Within SevenNet-l3i5 (machine-learned potential), Ti₄MoRu₃ (P4/mmm) is found to have a lowest optical phonon at the zone centre (negative if imaginary) of 65.18 cm⁻¹. Ga6N2P3As (P3m1) was studied in DFT (PBEsol), where its lowest optical phonon at the zone centre (negative if imaginary) equals 42.73 cm⁻¹. Within DFT (r2SCAN), Mg₂GeO₄ (Imma) ([001] axis strained uniaxially by -1%) is found to have a lowest optical phonon at the zone centre (negative if imaginary) of 161.1 cm⁻¹. Na₂PtI₆ (R3̄) was studied in PET-OMat-S+D3(BJ) (machine-learned potential), where its lowest optical phonon at the zone centre (negative if imaginary) equals 38.22 cm⁻¹. LiIrSe₂ (R3̄m) (in the unit cell of LiIrS₂) was studied in hybrid DFT (HSE06), where its lowest optical phonon at the zone centre (negative if imaginary) equals 201.8 cm⁻¹. Within PET-OMat-S (machine-learned potential), Hg₄Zn₃Se₂Te₅ (R3m) is found to have a lowest optical phonon at the zone centre (negative if imaginary) of 15.25 cm⁻¹. TiV₂S₄Se₂ (P3̄m1) (in the unit cell of TiSn₂S₄Se₂) was studied in rVV10, where its lowest optical phonon at the zone centre (negative if imaginary) equals -98.83 cm⁻¹. Ba₂Cu₂Cd₂S₅ (C2/m) was studied in DFT (PBEsol), where its lowest optical phonon at the zone centre (negative if imaginary) equals 35.52 cm⁻¹. SrCr2C2 (I4/mmm) (+1% biaxial strain in the (001) plane, other dimensions held) was studied in DFT (r2SCAN), where its lowest optical phonon at the zone centre (negative if imaginary) equals 71.19 cm⁻¹. Within PET-OMat-S (machine-learned potential), In₂Ga₃AsP₄ (Imm2) is found to have a lowest optical phonon at the zone centre (negative if imaginary) of 49.94 cm⁻¹, a mean lattice thermal conductivity at 300 K of 21.27 W/(m K) and a mean lattice thermal conductivity at 300 K with a single isotope of each element of 21.59 W/(m K). VFe₄AlSi₂ (R3̄m) (-2.25% biaxial strain parallel to (101̄0), zero out-of-plane strain) was studied in SevenNet-l3i5 (machine-learned potential), where its lowest optical phonon at the zone centre (negative if imaginary) equals 139.5 cm⁻¹. CaPb₂SnTe₄ (P2/m) was studied in SevenNet-l3i5 (machine-learned potential), where its lowest optical phonon at the zone centre (negative if imaginary) equals 21.82 cm⁻¹.